DFT results

At the r2SCAN on HSE06 geometries level, the silicon–calcium complex ($\mathrm{Si_{Al}}$–$\mathrm{Ca_{Al}}$) in wurtzite aluminium nitride (+1 charge state, S = 1/2, symmetry close to C1) shows a net spin on all the Al atoms of -0.01 electrons, a net spin on all the Ca atoms of 0.05 electrons, a net spin on all the N atoms of 0.96 electrons and a net spin on all the Si atoms of 0.00 electrons.